First-principles data

crystal, method, remark, splitting to the next level [meV]
2.2×10¹³ cm⁻³ Ge-doped GaAs with +0.6% lattice strain, effective-mass theory with HSE06 parameters and dopant level, the next with an even envelope, 20.1
GaP with 4×10¹⁶ cm⁻³ Mg at −0.4% strain, VASP (r2SCAN), the next with an even envelope, 16.0
SiC with 2.2×10¹³ cm⁻³ P at +0.6% strain, VASP (r2SCAN), the next with an even envelope, 32.4
"Si:B ([B] = 7×10¹³ cm⁻³, strain ε = +0.36%)", VASP (PBEsol), the next with an even envelope, 24.2